{"compound": "SiSn", "space_group": "Pmma", "system": "+3.6% biaxial strain in the (001) plane", "method": "PET-OMAD-S (machine-learned potential)", "volume [A^3/atom]": 27.5}